Simulation summary

beta-Si3N4 (space group P63/m), N vacancy, site 2c at 1/3 2/3 0.25 by HSE06 hybrid DFT (remark: further charges may be stable) => photoluminescence linewidth at 300 K for recombination of a conduction-band electron with the defect in charge state +1 0.70 eV